At the r2SCAN+SOC level, Ru substituting for Ir in TiIr2Al (I4/mmm) (1 in 16) shows a substitution energy of 0.25 eV.

At the r2SCAN meta-GGA level, CoNi4Si10 (C2/m) shows a density of states within about 0.4 eV of the Fermi level of 0.200 states/eV per atom.